Computed values

Compound; Space group; System; Theory; Remark; Result
NiV₂Se₆; C2/m; As atom occupying a Se lattice site (site 2 of 3), on 1 of 18 sublattice sites; LDA; -; density of states within about 0.4 eV of the Fermi level 0.429 states/eV per atom
HfZr5C2P2; Amm2; -; HSE; -; density of states within about 0.4 eV of the Fermi level 0.339 states/eV per atom
ZrS₂Br₂; C2/m; freestanding sheet, 2 layers thick; HISS; -; calculated smallest direct gap 2.893 eV
Ti₂C; I4₁/amd; Fe atom occupying a Ti lattice site, on 1 of 16 sublattice sites; GGA-PBEsol; -; "lattice constant a 6.003 Å; lattice constant c 8.475 Å; mean distance from the doped site to its 3 nearest neighbours 1.937 Å; change in volume per atom -2.244 %"
CsBH₄ (001) surface; F-43m; film thickness 10.8 Å; r²SCAN; -; electron affinity 0.69 eV
LaMnF₅; C2/c; Ca atom occupying a La lattice site, on 1 of 4 sublattice sites; DD-PBE0; not the ground state; "calculated widest gap near the Fermi level 5.453 eV; calculated gap between filled and empty levels 1.213 eV; net spin moment of the cell 19 μB; largest spin moment on one atom 4.302 μB"
HfFe₂Al; P4/mmm; -; LDA; -; "density of states within about 0.4 eV of the Fermi level 1.156 states/eV per atom; spin polarisation near the Fermi level -24.03 %; largest spin moment on one atom 0.282 μB"
MgMnSn₄; Fmmm; neutral Mn-site vacancy, supercell size: 24 atoms, reference: pure elements; HSE; doubtful: it includes the strain energy of another functional's geometry; formation energy 0.59 eV
Hf₂NbTi₂C₅; R-3m; -; HSEsol; -; density of states within about 0.4 eV of the Fermi level 0.166 states/eV per atom
Cu₂GeS₂Se; Imm2; -; r2SCAN+rVV10; -; density of states within about 0.4 eV of the Fermi level 0.079 states/eV per atom
Pt; I4/mmm; Rh at a substitutional site, on 1 of 32 sublattice sites; GGA-PBEsol; -; substitution energy 0.14 eV
Cd₅SSeTe₃ (010) surface; Cm; film thickness 6.7 Å; TM; -; electron affinity 3.81 eV
MgAg₆Bi; P-6m2; neutral antisite Bi on the Ag sublattice (site 2 of 2), supercell size: 24 atoms, reference: pure elements; PET-OMat-S (machine-learned potential); -; formation energy 0.30 eV
ErTl; Pm-3m; -; PBEsol+SOC; -; "density of states within about 0.2 eV of the Fermi level 3.739 states/eV per atom; largest spin moment on one atom 2.230 μB; largest orbital moment on one atom, in size 3.254 μB"
FeCo₅Ni₁₂; Cmmm; neutral Co-site vacancy (site 2 of 3), supercell of 36 atoms; HSE; -; "density of states within about 0.4 eV of the Fermi level 0.323 states/eV per atom; spin polarisation near the Fermi level -39.16 %; net spin moment of the cell 41.57 μB; largest spin moment on one atom 3.315 μB"
Cd₂ZnHg₃S₃Se₃; Cm; -; HSE; -; calculated band gap 0.84 eV